Formula & Symmetry & Functional & Result & experiment \\
\hline
trigonal KCu₃CdC₆N₆ & P312 & DFT (r2SCAN) & enthalpy of formation 0.15 eV atom⁻¹ & - \\
monoclinic VMnLa₂O₆ & P2₁/c & r2SCAN+U & density ρ 6.38 g/cm³; decomposition energy (negative if stable) -2 meV atom⁻¹ & - \\
hexagonal triiron carbide (Fe₃C) & P6₃22 & DFT (r2SCAN) & total magnetic moment per atom 1.75 μ_B/atom & Fe3C (cementite, Pnma): saturation moment per atom = 1.2 μB (291 K, average per Fe atom at 18 C) \\
Ba2Ag2C3S3 & R-3m & r2SCAN+rVV10 & total magnetic moment per atom 0.00 μ_B/atom & - \\